Calculated properties

Formula  Symmetry  Functional  Result
VW2Mo3  Cmmm  r²SCAN  field gradient Vzz (V) 0.84 ×10²¹ V/m²; field gradient's asymmetry (V) 0.75; quadrupole coupling size (V) 1.06 MHz; highest NQR line (V) 0.214 MHz; field gradient Vzz (W) 2.07 ×10²¹ V/m²; field gradient's asymmetry (W) 0.43
Al3AuRh2  P4/mmm, no. 123  r²SCAN  wavelength (dip in reflectance) 550 nm; reflectance (dip in reflectance) 44 %
morinite (NaCa2Al2(PO4)2(OH)F4·2H2O)  -  r²SCAN  elastic constant (C11) 126 GPa; elastic constant (C12) 44.3 GPa; elastic constant (C13) 50.5 GPa; elastic constant (C22) 164 GPa; elastic constant (C23) 53.4 GPa; elastic constant (C33) 167 GPa
Gd3Sb5O12  I-43m, no. 217  r²SCAN  nearest neighbours (Sb–O) 1.96 Å; nearest neighbours (Gd–O) 2.28 Å